Simulation summary

crystal	symmetry	case	theory	remark	result
cubic BAs	F-43m	N on As's site, charge -1, 1 unpaired electron, N relaxed off the site, no free-carrier scattering, 1e20 defects/cm³, 300 K, relaxation-time approximation	PBEsol (partly with r2SCAN force constants) + T-matrix and Boltzmann transport	the same calculation in r2SCAN missed its lab check on dopants that give free carriers; leaves out scattering by the defect's spin or reorientation; from a small supercell, whose images affect the defect strongly	cut-off frequency below which phonon modes account for 50% of the lattice heat conduction 2.6 THz; phonon mean free path at 50% cumulative thermal conductivity 360 nm
W in place of one Cu atom in the top plane of the Cu(110) surface	-	-	RPBE on rescaled rev-vdW-DF2 geometries	the same calculation in rev-vdW-DF2 missed its lab check on pure metals; magnetic, but relaxed without spin	substitution energy E_sub (W on the Cu site, elemental solid reference states) 3.49 eV; segregation energy E_seg with respect to the same type of site at a depth of 3.7 Å (negative if this site is favoured) 1.41 eV
bare a-InGaZnO4	-	Si atom (bonded to 4 F, and to 2 O of the surface) of intact adsorbed SiF4, adsorbed at a surface density of 0.86 × 10¹⁴ per cm²	r2SCAN on r2SCAN+rVV10 geometries	one small patch, and a learned potential made the glass	Bader charge on Si in the ground state 3.28 e; net Bader charge of the core-ionized silicon atom, core-hole charge included 3.47 e; extra electrons in the adsorbate's Bader volumes with the core hole relative to the ground state (overestimate of charge transfer) 0.44
gas-phase reaction TaI5 → TaI4 + I	-	-	RPBE//PBE0-D3(BJ)	not checked against measurements	ΔrH(298 K) 163.0 kJ mol⁻¹
a-InGaZnO (In:Ga:Zn = 1:4:1)	-	O atom (bonded to 2 In and 2 Ga; 3.11 Å from the defect) at an O vacancy (charge +2; the missing O was bonded to 2 In and 1 Ga; nearest metals Ga at 2.2 Å, In at 2.5 Å, In at 2.6 Å, Ga at 3.1 Å and In at 3.4 Å)	DFT (r2SCAN)	such values missed their lab check; a learned potential made the glass	electric quadrupole coupling constant C_Q of the O-17 nucleus -2.46 MHz; ηQ 0.35
amorphous Si3N4 with 4.3 NH2 and 4.3 NH per 100 Å² of surface	-	reaction N-H* + SiMe3Cl → N-SiMe3* + HCl (SiMe3Cl = chlorotrimethylsilane), 1.16 nm² surface unit cell, gas-phase pressure of 10 Pa	transition-state theory on HSE06-D3(BJ)//r2SCAN+rVV10	r2SCAN+rVV10 missed its lab check on sticking probabilities; its edge-sharing tetrahedra may be unusually reactive; one patch of a glass that a learned potential made; the slab has a lower form	Arrhenius activation energy of the reaction from the adsorbed state at 250 °C 0.92 eV; decadic logarithm of the rate coefficient in s⁻¹ for reaction out of the adsorbed state at 250 °C 1.5; log10 of the probability of reaction per gas-surface collision at 250 °C -9.2
the reaction SiH4* → SiH3* + H* on Ru(0001) precovered with 1.9 acac per nm²	-	1.59 nm² cell, acac: acetylacetonate	rev-vdW-DF2	this method missed its lab check on clean surfaces' barriers; a bond is so stretched that an adsorbate may be little more than its pieces	transition-state energy relative to the separately adsorbed products 0.40 eV
aqueous-phase reaction between H2O and Si(OH)2(OSiH3)2 forming SiH3(OH) and Si(OH)3(OSiH3)	-	pure water as a continuum only, non-dissociated solutes at 1 mol/L	LC-ωPBE-D3(BJ)/SMD//B3LYP-D4	checked against only a few measurements	G(products) − G(reactants) at 25 °C 8.9 kJ mol⁻¹
an O vacancy in amorphous In-Ga-Zn oxide (In:Ga:Zn = 4:1:1)	-	174-atom sample no. 4	HSE06 (relaxed in HSE06)	a learned potential made the glass; not checked against measurements; the RPA puts such levels lower in energy; corrected for the glass's own relaxation	defect level +2/0 below EC (positive = below the CBM), with each charge state at its minimum-energy site -0.75 eV
the reaction SiFCH3* → SiCH3* + F* on Si-terminated tetragonal WSi2(112)	-	-	harmonic transition-state theory on RPBE//rev-vdW-DF2	the surface itself rearranges; a lower minimum than the products' lies just after the saddle	log10 of the backward rate constant in site⁻¹ s⁻¹ at 300 °C and unit coverages 3.3
RuAl(110) (clean surface)	-	Si atom (bonded to 2 Cl, and to 2 Ru of the surface) of intact adsorbed SiCl2, adsorbed at a surface density of 1.00 × 10¹⁴ per cm²	PBEsol ΔSCF on r2SCAN+rVV10 geometries	not checked against measurements; at best metastable, as a reacted form is lower	work-function-corrected Si 2p3/2 binding energy shift vs. Si with 2 bonded Cl neighbours in SiCl2 vapour (Φ of the adsorbate-free surface added) -4.29 eV
Ta(HBr)(NH2)Br3 adsorbed on (10-11)-oriented ε-TaN terminated by nitrogen atoms	-	-	RPBE//rev-vdW-DF2	the same calculation in rev-vdW-DF2 missed its lab check	ΔE_form (ref. Ta(s), HBr(g), NH3(g), H2(g)) -5.03 eV